DFT results

rhombohedral ZrHfC2(11-20) surface (R-3m, No. 166), 5.0-Å-thick slab | DFT (PBE) | work function φ: 3.56 eV
tetragonal IrTiO4(100) surface (I-4m2, No. 119), 5.8-Å-thick slab | DFT (PBE) | work function φ: 5.67 eV
ullmannite-type PdSbS(001) surface (P213, No. 198), 9.4-Å-thick slab | DFT (PBE) | work function φ: 4.76 eV
AlCu, (11-20) film, about 8 Å thick ({110} on the underlying cubic axes), with Ag for the outermost Cu | DFT (PBEsol) | work function φ: 4.54 eV
Hf2Te3S3, Te-site Se (SeTe) (site 3 of 3) in a sheet, in-plane biaxial strain ε = +1%, substitution fraction 1/12 | DFT (PBE) | work function φ: 4.81 eV
W2ZrMoSe8, sheet | DFT (PBEsol) | work function φ: 5.43 eV
CsCl-type AlCo(110) surface, 10.0-Å-thick slab | DFT (PBEsol) | work function φ: 4.95 eV
monoclinic NbTaC2(100) surface (C2/m, No. 12), 15.7-Å-thick slab | DFT (PBE) | work function φ: 4.02 eV
orthorhombic ZrSi2(001) surface (Fddd, No. 70), 11.2-Å-thick slab | DFT (PBEsol) | work function φ: 3.43 eV [measured: ZrSi2 (Cmcm): work function = 3.95 eV]
Ca2CuO2Cl2 (I4/mmm), (100) surface, 5.7 Å film | r2SCAN meta-GGA | work function φ: 4.67 eV
orthorhombic VTaS5 (Pmm2, No. 25), 2D sheet, 2 monolayers | optB88-vdW (remark: doubtful) | work function φ: 5.82 eV
monoclinic Ni2GeSi(001) surface (P21, No. 4), 13.8-Å-thick slab | r2SCAN+rVV10 | work function φ: 4.69 eV
ZrTiSi2 (Pmc21), (010) surface, 5.2 Å film | DFT (PBEsol) | work function φ: 3.70 eV
rhombohedral NiCoLa2(11-20) surface (R3m, No. 160), 6.0-Å-thick slab | DFT (PBE) (remark: doubtful: the cell's symmetry or starting geometry may have kept it from a lower structure) | work function φ: 3.06 eV
α-Zr (P63/mmc), (10-11) surface, 14.8 Å film | r2SCAN meta-GGA | work function φ: 3.84 eV [measured: Zr (P63/mmc): work function = 4.12 eV (thermionic emission)]
cubic Pd3Lu(111) surface (Pm-3m, No. 221), 4.6-Å-thick slab | DFT (PBEsol) | work function φ: 4.43 eV
delta-WN(11-20) surface, 5.7-Å-thick slab | DFT (PBEsol) | work function φ: 4.54 eV [measured: WN (phase not stated): work function = 5 eV (capacitor top electrode material)]
Mo, (001)-oriented film, ca. 8 Å thick, outermost molybdenum exchanged for silver | DFT (PBE) | work function φ: 4.39 eV
orthorhombic TaTiSi4(110) surface (F222, No. 22), 6.2-Å-thick slab | DFT (PBEsol) | work function φ: 4.28 eV
orthorhombic Zr2HfN3(010) surface (Immm, No. 71), 6.8-Å-thick slab | r2SCAN meta-GGA | work function φ: 2.01 eV
orthorhombic Mo5Nb(010) surface (Cmmm, No. 65), 6.7-Å-thick slab | DFT-LDA | work function φ: 4.99 eV
orthorhombic MoW2Si6(001) surface (C222, No. 21), 19.8-Å-thick slab | DFT-LDA | work function φ: 4.48 eV
Ta2NbC3 (P-3m1), (10-10) surface, 8.2 Å film | DFT (PBE) | work function φ: 4.23 eV
Ta3CrTe8, sheet | r2SCAN meta-GGA (remark: not the ground state) | work function φ: 4.87 eV
tetragonal NiPtRu2(110) surface (P4mm, No. 99), 7.6-Å-thick slab | r2SCAN meta-GGA | work function φ: 5.11 eV
tetragonal AlAg2SrSb(100) surface (I4mm, No. 107), 4.4-Å-thick slab | DFT-LDA | work function φ: 4.10 eV
monoclinic Al9Ir2(001) surface (P21/c, No. 14), 8.7-Å-thick slab | DFT (PBE) | work function φ: 4.36 eV
tetragonal ZnNaSb(100) surface (P4/nmm, No. 129), 11.0-Å-thick slab | DFT (PBEsol) | work function φ: 3.58 eV
monoclinic Nb3TaAsP3(010) surface (Cm, No. 8), 6.7-Å-thick slab | optB88-vdW | work function φ: 4.90 eV
cubic HgSr(110) surface (Pm-3m, No. 221), 11.4-Å-thick slab | DFT (PBE) | work function φ: 2.85 eV
alpha-WSi2(001) surface, 11.8-Å-thick slab | DFT (PBE) | work function φ: 4.48 eV [measured: WSi2 (I4/mmm): work function = 4.62 eV]
orthorhombic ZrHfSi2(010) surface (Pmc21, No. 26), 10.6-Å-thick slab | DFT (PBE) | work function φ: 3.86 eV